{"formula": "Sc3RhIn3Sn2", "sg": "P-62m, no. 189", "xc": "DFT-r2SCAN", "plasma frequency [eV]": 2.87, "rms Fermi velocity [×10⁵ m/s]": 4.55, "resistivity times mean free path [×10⁻¹⁶ Ω m²]": 27.9, "lowest plasma frequency [eV]": 2.81, "highest plasma frequency [eV]": 2.90, "resistivity times mean free path along best axis [×10⁻¹⁶ Ω m²]": 26.1}
{"formula": "Ba2Zn3Bi4", "sg": "Cmce", "xc": "r2SCAN+rVV10", "nearest neighbours (Zn–Bi) [Å]": 2.79, "nearest neighbours (Ba–Bi) [Å]": 3.50}
{"formula": "FePdSb6", "sg": "C2/m, no. 12", "xc": "DFT-r2SCAN", "mean Bader charge (Fe) [e]": -0.09, "mean Bader charge (Pd) [e]": -0.55, "mean Bader charge (Sb) [e]": 0.11}
{"formula": "V12Rh3Pt", "sg": "Pmmm, no. 47", "xc": "DFT-r2SCAN", "interband ε2 (0.5 eV)": 101, "interband ε2 (0.75 eV)": 86, "interband ε2 (1 eV)": 52, "interband ε2 (1.25 eV)": 54, "interband ε2 (1.5 eV)": 61, "interband ε2 (2 eV)": 40}
{"formula": "Zr8Co3Au", "sg": "C222, no. 21", "xc": "DFT-r2SCAN", "electrons per atom (filled shells, Zr 4d)": 3.1, "band centre from the Fermi level (filled shells, Zr 4d) [eV]": -1.57, "electrons per atom (filled shells, Co 3d)": 7.9, "band centre from the Fermi level (filled shells, Co 3d) [eV]": -1.98, "electrons per atom (filled shells, Au 5d)": 9.4, "band centre from the Fermi level (filled shells, Au 5d) [eV]": -5.95}
{"formula": "NaHg2O2Cl", "sg": "P6222, no. 180", "xc": "r2SCAN shifted to the HSE06 gap", "refractive index at 589 nm (across c)": 2.06, "refractive index at 589 nm (along c)": 1.90}
{"formula": "Pt7BiSb2", "sg": "I4/mmm, no. 139", "xc": "DFT-r2SCAN", "reflectance (450 nm) [%]": 56, "reflectance (550 nm) [%]": 62, "reflectance (633 nm) [%]": 60, "reflectance (650 nm) [%]": 61}
{"formula": "Sr2SiSe4", "sg": "P21/m, no. 11", "xc": "r2SCAN with spin–orbit coupling", "valence spin splitting [meV]": 0.00, "valence spin splitting coefficient α [eV Å]": 0.00, "conduction spin splitting [meV]": 0.00, "conduction spin splitting coefficient α [eV Å]": 0.00}